{"formula": "MnIrTe", "sg": "F-43m", "xc": "DFT-PBEsol", "elastic stiffness coefficient c12 [GPa]": 128.5, "elastic stiffness coefficient c44 [GPa]": 33.78, "largest on-site spin moment [μ_B]": 3.739, "νH": 0.404, "longitudinal wave velocity of the polycrystalline aggregate [km/s]": 4.101, "transverse elastic wave velocity in the polycrystal [km/s]": 1.647}
{"formula": "TaFeCoPb", "sg": "F-43m", "xc": "DFT-PBEsol", "elastic stiffness coefficient c12 [GPa]": 164.4, "elastic stiffness coefficient c44 [GPa]": 84.85, "largest on-site spin moment [μ_B]": 1.244, "νH": 0.345, "longitudinal wave velocity of the polycrystalline aggregate [km/s]": 4.504, "transverse elastic wave velocity in the polycrystal [km/s]": 2.192}